First-principles data

According to DFT (LDA), Ge_Ir in L10 IrV (on 1 of 16 sublattice sites) (remark: doubtful: it includes the strain energy of another functional's geometry) has a substitution energy E_sub of 0.17 eV.
According to DFT-HSE06, N substituting for O (site 3 of 3) in Ru2O5 (space group C2/c) (1 in 20) (remark: doubtful: the cell isn't fully relaxed) has a substitution energy E_sub of 2.87 eV.
At the r2SCAN+rVV10 level, As substituting for Sn in NiAuSnSb (space group P3m1) (1 in 9) shows a substitution energy E_sub of 0.44 eV.
At the PET-OMat-S (machine-learned potential) level, V substituting for Mn in Mn2FeGe (space group P4/mmm) (1 in 16) shows a substitution energy E_sub of -0.15 eV.
At the HSE06+D3(BJ) level, Bi_Zr in Hf₃S₇TeZr (space group P3m1) (on 1 of 4 sublattice sites) shows a substitution energy E_sub of 4.56 eV.
At the DFT-HSE06 level, Ni substituting for In in delafossite CuInO2 (space group R-3m) (1 in 7) (remark: doubtful: it includes the strain energy of another functional's geometry) shows a substitution energy E_sub of 1.46 eV.
At the DFT-PBEsol level, Nb_Al in α2-trititanium aluminide (on 1 of 6 sublattice sites) shows a substitution energy E_sub of 1.88 eV.
According to OFR2, Cd_Mg (site 4 of 7) in intermetallic Mg₁₄YSn (space group Amm2) (on 1 of 42 sublattice sites) (remark: doubtful: it includes the strain energy of another functional's geometry) has a substitution energy E_sub of -0.29 eV.
According to DFT (LDA), P_O (6-fold site) in cesium sodium titanium oxide CsNaTiO₃ (space group Cmcm) (on 1 of 18 sublattice sites) (remark: doubtful: it includes the strain energy of another functional's geometry) has a substitution energy E_sub of 7.45 eV.
At the DFT-PBEsol level, Sn_Al in intermetallic LaPt₃Al₂ (space group P6/mmm) (on 1 of 12 sublattice sites) shows a substitution energy E_sub of 1.30 eV.
At the DFT-r2SCAN level, Se_S in Ba₂H₂S (space group P-3m1) (on 1 of 6 sublattice sites) shows a substitution energy E_sub of 0.16 eV.
At the PET-MAD-S 1.6 (machine-learned potential) level, Pb_Sb in cobalt nickel antimonide CoNi₂Sb (space group P4/mmm) (on 1 of 8 sublattice sites) shows a substitution energy E_sub of 1.23 eV.